Task: estimate the PBEsol result for Ag_{Pt} in BPt2 [P63/mmc] (on 1 of 16 sublattice sites).
Answer: ΔE_sub 0.61 eV

Q: What does N12 give for neutral Va_{Co} in CoPtTiW [Pmmm] (32-site supercell, all Δμ = 0 relative to the elemental phases) (remark: doubtful: it includes the strain energy of another functional's geometry)?
A: The formation energy is 2.72 eV.

Task: estimate the PBEsol+DMFT result for Ta_{Nb} (site 1 of 3) in C2N3Nb3V2 [P3m1] (on 1 of 12 sublattice sites).
Answer: highest long-lived on-site d-electron moment in the paramagnetic (PM) phase 0.242 Bohr magnetons and maximum equal-time d-shell moment 1.736 Bohr magnetons

Q: What does MS0 give for the (110) surface of YScIn2N4 [P4mm] (11.7 Å film) (remark: doubtful: it includes the strain energy of another functional's geometry)?
A: The surface formation energy is 0.88 J/m^2.